{"compound": "SiO2", "space_group": "Pna21", "system": "+0.8% uniaxial strain along [001]", "method": "MACE-MPA-0 (machine-learned potential)", "E_strain [meV atom⁻¹]": 0.197, "uniaxial normal stress (compression negative) [GPa]": 0.496}
{"compound": "Cd1 Hg1 Te4 Zn2", "space_group": "I-4", "system": "+2.25% strain along [110], no Poisson relaxation", "method": "Stillinger-Weber (force field)", "E_strain [meV atom⁻¹]": 3.465, "uniaxial normal stress (compression negative) [GPa]": 1.591}
{"compound": "anatase HfO2", "space_group": "I41/amd", "system": "+1.2% shear strain between [110] and [001]", "method": "GGA-PBEsol", "E_strain [meV atom⁻¹]": 0.171, "tangential stress [GPa]": 0.319}
{"compound": "Sr2TiSnO6", "space_group": "Fm-3m", "system": "-1% biaxial strain in the (001) plane", "method": "rigid-ion Morse (force field)", "E_strain [meV atom⁻¹]": 2.330, "⟨σ_∥⟩ (tension positive) [GPa]": -2.989}
{"compound": "EuGe2-type calcium disilicide", "space_group": "P-3m1", "system": "-1.5% (11-20) biaxial strain", "method": "GGA-PBEsol", "remark": "doubtful", "E_strain [meV atom⁻¹]": 3.883}
{"compound": "ordered In0.2Ga0.8N", "space_group": "R3m", "system": "+1.5% (0001) biaxial strain", "method": "PET-OMat-S (machine-learned potential)", "E_strain [meV atom⁻¹]": 5.919, "⟨σ_∥⟩ (tension positive) [GPa]": 4.896}
{"compound": "La8Te", "space_group": "P-62m", "system": "+1.5% shear strain between [11-20] and [1-100]", "method": "PET-MAD-S 1.6 (machine-learned potential)", "E_strain [meV atom⁻¹]": 0.235, "tangential stress [GPa]": 0.167}
{"compound": "ordered MoS0.5Se1.5", "system": "ultrathin sheet, ΔL/L_0 = +2% along the in-plane direction orthogonal to a shortest lattice vector, other dimensions clamped", "method": "Stillinger-Weber (force field)", "E_strain [meV atom⁻¹]": 3.953, "in-plane uniaxial stress (+ tensile, − compressive) [N/m]": 2.027}
{"compound": "Ti2CuAl", "space_group": "Cmmm", "system": "+2.4% uniaxial strain along [100]", "method": "EAM (force field)", "E_strain [meV atom⁻¹]": 2.063, "uniaxial normal stress (compression negative) [GPa]": 1.472}
{"compound": "ilmenite-type manganese metastannate", "system": "+1.5% (0001) biaxial strain", "method": "rigid-ion Morse (force field)", "E_strain [meV atom⁻¹]": 5.156, "⟨σ_∥⟩ (tension positive) [GPa]": 4.435}
{"compound": "Ni2 Pd1", "space_group": "P-3m1", "system": "ε_[0001] = +1%, uniaxial", "method": "PET-OMat-S (machine-learned potential)", "E_strain [meV atom⁻¹]": 1.034, "uniaxial normal stress (compression negative) [GPa]": 2.644}
{"compound": "Ge1 S1 Se1", "system": "ultrathin sheet, +1% in-plane biaxial strain", "method": "PBE+D3(BJ)", "E_strain [meV atom⁻¹]": 2.346, "avg. in-plane σ_2D (tension > 0) [N/m]": 1.029}
{"compound": "CuAu-I ordered InGaAs2", "space_group": "P-4m2", "system": "+0.75% biaxial strain in the (001) plane", "method": "revPBE", "E_strain [meV atom⁻¹]": 0.680, "⟨σ_∥⟩ (tension positive) [GPa]": 0.596}
{"compound": "β-germanium(IV) nitride", "space_group": "P63/m", "system": "-0.75% (0001) biaxial strain", "method": "GGA-PBE", "remark": "doubtful: it includes the strain energy of another functional's geometry", "E_strain [meV atom⁻¹]": 8.710}
{"compound": "Br4 Cu1 Ga1", "space_group": "C2/m", "system": "ε_[010] = +1%, uniaxial", "method": "PBE+D3(BJ)", "E_strain [meV atom⁻¹]": 0.284}
{"compound": "In4 O4 S1 Se1", "space_group": "P-6m2", "system": "+0.5% (0001) biaxial strain", "method": "AM05", "E_strain [meV atom⁻¹]": 0.428, "⟨σ_∥⟩ (tension positive) [GPa]": 0.919}